Calculated properties

Crystal	Symmetry	System	Theory	Remark	Result
(010) GaAlAs2 surface	Pmc21, No. 26	20.8 Å thick layer	PBEsol+D3(BJ)	doubtful: it includes the strain energy of another functional's geometry	surface energy 0.97 J/m2
AgCuAl2	P4mm, No. 99	-	PBE	doubtful	mean Fermi velocity 7.885 10⁵ m/s